{"compound": "Ge6 Y5", "space_group": "Cmmm, No. 65", "system": "(010) face", "method": "the study of adsorption in BEEF-vdW (on RPBE's structures)", "spread of the adsorption energy of O over BEEF-vdW's ensemble [eV]": 0.39}
{"compound": "Cd2 Cu1 Ga1 Te4", "space_group": "I-42m, No. 121", "method": "r²SCAN+rVV10", "density [g/cm³]": 5.88, "energy above competing phases [meV/atom]": 24, "cohesive energy [eV/atom]": 2.86}
{"compound": "Pt1 Se1", "space_group": "P4_2/mmc, No. 131", "method": "a fit to the RPA's screening (on r²SCAN's bands)", "inverse range of the screening [Å⁻¹]": 1.31}
{"compound": "wurtzite InN", "space_group": "P6_3mc, No. 186", "system": "(20-21) face", "method": "DFT (r2SCAN)", "surface energy [J/m2]": 1.8}
{"compound": "cubic SrTiO3", "method": "DD-r²SCANH with spin-orbit coupling", "computed band gap [eV]": 3.7, "observed": "band gap = 3.25 eV (cubic perovskite)"}
{"compound": "Cr1 Mn6 N2 Sn1", "space_group": "P4/mmm, No. 123", "method": "DFT (r2SCAN)", "largest atomic moment [μB]": 4.02, "magnetisation [T]": 0.40, "size of the spin polarisation at Fermi level [%]": 7}
{"compound": "Hg3 S2 Te1", "space_group": "C2, No. 5", "method": "r²SCANh", "net moment [μB/atom]": 0.0}
{"compound": "In4 P4 S1 Zn1", "space_group": "R3m, No. 160", "system": "I interstitial (I_{i})", "method": "r²SCAN, against HSE06's band edges", "defect's donor level, below the conduction-band bottom [eV]": 0.61, "defect's acceptor level, above the valence-band top [eV]": 0.73, "defect's deepest level, from the nearer band edge [eV]": 0.61}
{"compound": "CoP3", "space_group": "Im-3", "method": "DFT (r2SCAN)", "bulk modulus [GPa]": 158, "observed": "bulk modulus = 152 GPa (skutterudite)"}
{"compound": "Si1 Ta1 Ti1", "space_group": "Fddd, No. 70", "method": "DFT (r2SCAN)", "energy of formation [eV/atom]": -0.7}
{"compound": "Ge1 Mg2 O4", "space_group": "Imma, No. 74", "method": "DFT (r2SCAN)", "bulk modulus [GPa]": 163, "observed": "Ge1 Mg2 O4 (phase not stated): bulk modulus = 179 GPa"}
{"compound": "Ca3MgPt8", "space_group": "R3m", "method": "DFT (r2SCAN)", "energy of formation [eV/atom]": -0.9}
{"compound": "B2 Ge1 Ir5 Sc2", "space_group": "P4/mbm, No. 127", "method": "DFT (r2SCAN)", "bulk modulus [GPa]": 253}
{"compound": "ilmenite-type MgGeO3", "space_group": "R-3", "method": "HSE06 (on a learned potential's structures, which DFT didn't relax again where its forces were small, with any size correction from that potential's own relaxations, and in HSE06's lattice)", "migration barrier for interstitial H along the easiest path, by HSE06 [eV]": 0.872}
{"compound": "B6 V5", "space_group": "Cmmm, No. 65", "method": "DFT (r2SCAN)", "surface energy of the lowest termination of the easiest face at the B-rich limit [J/m²]": 3.21, "work function of the lowest termination of the easiest face at the B-rich limit [eV]": 4.67}
{"compound": "Al4 Co1 Mg1", "space_group": "Cmcm, No. 63", "system": "(110) face", "method": "DFT (r2SCAN)", "work function [eV]": 3.8}